First-principles data

## rhombohedral indium(II) selenide, Sn incorporated on the Se sublattice (Sn_Se), lattice site of multiplicity 3 and Wyckoff letter a, bonded to 3 In, bond lengths averaging 2.65 Å
r2SCAN+rVV10 with HSE06 band edges results
remark: a further charge may be stable
maximum stable charge state, q_max: 0.00 e

## cubic scandium sesquioxide in Ia3̄, Zr incorporated on the Sc sublattice (Zr_Sc), lattice site of multiplicity 8 and Wyckoff letter a, bonded to 6 O, bond lengths averaging 2.12 Å
HSE06 results
remark: this method missed its lab check
maximum stable charge state, q_max: 1 e
q_min (lowest stable charge state): -1 e

## Al₇GaN₈ in Cm, Cd incorporated on the Al sublattice (Cd_Al), alloy with ordered site occupancy, 2a crystallographic site with 4 adjacent nitrogen atoms, 1.90 Å away on average
DD-RSH-CAM results
remark: a lower state may be missing; a further charge may be stable; this method missed its lab check
maximum stable charge state, q_max: 1 e
q_min (lowest stable charge state): -1 e

## hafnium zirconate (HfZrO₄) in P1̄, In incorporated on the Hf sublattice (In_Hf), atomically ordered alloy
HSE06 results
remark: not checked against measurements
maximum stable charge state, q_max: 2 e
q_min (lowest stable charge state): -1 e